Simulation summary

Formula & Case & Theory & Remark & VBM depth below vacuum [eV] \\
\hline
Ga6Te5S & sheet & PBE+D3 & doubtful & 5.48 \\